Formula  Space group  Case  Theory  Volume [Å³/atom]
FeCoNi₆B₄  Amm2, No. 38  -  PET-OMat-S (machine-learned potential)  8.7
CuBi  Pmma, No. 51  -  rev-vdW-DF2  21.8
Mg3WPd12  P4/mmm  at 3 GPa  r2SCAN  14.9
Mg₂HfZrN₄  P2/m, No. 10  -  PET-MAD-S 1.6 (machine-learned potential)  11.3